First-principles data

When a surface Rh atom (bonded to 9 Rh, and to C of the adsorbate; 0.1 Å above the adsorbate-free surface's top heavy atom) beside intact adsorbed acetone on Rh(111) (clean surface) (adsorbed at an areal density of 1.01/nm²) is calculated with RPBE ΔSCF on r2SCAN+rVV10 geometries, the rhodium 3d5/2 electron binding energy below the Fermi level after calibration against a single experimental peak is 306.96 eV and the binding energy offset of the rhodium 3d5/2 photoemission peak from the substrate's own peak is -0.26 eV.